| Compound | Symmetry | Functional | Remark | Result |
|---|---|---|---|---|
| Al5Ag | C2/m | r²SCAN | doubtful | isotropically averaged Drude plasma energy 9.214 eV; orientationally averaged ρλ figure of merit 7.270 10⁻¹⁶ Ω m² |
| AuSrSi | Pmma | r²SCAN | - | isotropically averaged Drude plasma energy 4.340 eV; orientationally averaged ρλ figure of merit 20.10 10⁻¹⁶ Ω m² |
| Ga2Pt3Ba | P6/mmm | r²SCAN | - | isotropically averaged Drude plasma energy 5.453 eV; intraband plasma energy for polarisation parallel to the basal plane 3.277 eV; c-axis Drude plasma frequency 8.231 eV; orientationally averaged ρλ figure of merit 16.16 10⁻¹⁶ Ω m²; basal-plane ρλ 33.35 10⁻¹⁶ Ω m²; ρ × λ parallel to the c axis 7.959 10⁻¹⁶ Ω m² |
| TiNbAl4 | F-43m | GGA-PBEsol | - | isotropically averaged Drude plasma energy 3.574 eV; orientationally averaged ρλ figure of merit 16.75 10⁻¹⁶ Ω m²; isotropic Poisson ratio (VRH) 0.202; longitudinal sound speed in the polycrystalline material 7.750 km/s; aggregate shear-wave velocity VS 4.738 km/s; elastic Debye temperature θD 622.9 K |